DFT results

intermetallic Ta2Nb2Mo3Pt in Pmmm, no. 47
functional: r²SCAN+D3(BJ)-ATM
formation energy: -0.29 eV per atom

intermetallic Rb2SrMgBi2 in P-4m2, no. 115
functional: AM05
formation energy: -0.54 eV per atom

Ge5SnS4Se2 in P-3m1
functional: PET-OMAD-S (machine-learned potential)
formation energy: -0.29 eV per atom

intermetallic CrNi2 in P6_3/mmc, no. 194
functional: r2SCAN
remark: doubtful
formation energy: 0.20 eV per atom

magnesium platinum tin germanide Mg4Pt2SnGe in P-6m2, no. 187
functional: OFR2
formation energy: -0.54 eV per atom

intermetallic Ti2NiPt in P4mm, no. 99
functional: RPA@r²SCAN
formation energy: -0.53 eV per atom

scandium palladium silicide Sc2PdSi2 in P4/mbm, no. 127
functional: PBEsol
formation energy: -1.00 eV per atom

AlGa3SnAs2Se in Cm, no. 8
functional: r2SCAN
formation energy: -0.37 eV per atom

P3Cl in Cmc21
functional: r²SCAN+D3(BJ)
remark: doubtful
formation energy: 0.06 eV per atom

HfTi2C2 in R-3m
functional: HSE06
remark: doubtful: it includes the strain energy of another functional's geometry
formation energy: -0.86 eV per atom

ordered Ga0.8Al0.2Sb in Imm2, no. 44
functional: MACE-MPA-0 (machine-learned potential)
formation energy: -0.16 eV per atom

Zr5TiN6 in P-3m1
functional: rMS-RPBEl
formation energy: -1.61 eV per atom

CoIn2 in P4/mmm
functional: AM05
formation energy: -0.02 eV per atom

Nb3VFe4Sb4 in P-43m
functional: PET-OMat-S (machine-learned potential)
formation energy: -0.29 eV per atom

intermetallic Nb3Ru in P4/mmm, no. 123
functional: r2SCAN
formation energy: -0.25 eV per atom

intermetallic RuAl5 in Pmmm, no. 47
functional: MACE-MPA-0 (machine-learned potential)
formation energy: -0.25 eV per atom

intermetallic ZrIrPtZn in I-4m2, no. 119
functional: BEEF-vdW
formation energy: -0.78 eV per atom

Cs2PdH6 in Fm-3m
functional: PET-OMAD-S (machine-learned potential)
formation energy: -0.29 eV per atom

Ag3In2 in P-3m1
functional: r2SCAN
formation energy: -0.03 eV per atom

titanium gallium nitride Ti2GaN in R-3m, no. 166
functional: LDA
formation energy: -1.48 eV per atom

calcium platinum oxide Ca2PtO4 in Cmmm, no. 65
functional: SevenNet-l3i5 (machine-learned potential)
formation energy: -2.01 eV per atom

calcium indium arsenide Ca3In2As4 in C2/m, no. 12
functional: r2SCAN
formation energy: -0.98 eV per atom

MgYScCo2 in I-4m2
functional: mBEEF
remark: doubtful: it includes the strain energy of another functional's geometry
formation energy: -0.02 eV per atom

ordered Hf0.5Ti1.5C in Pm, no. 6
functional: r2SCAN
formation energy: -0.76 eV per atom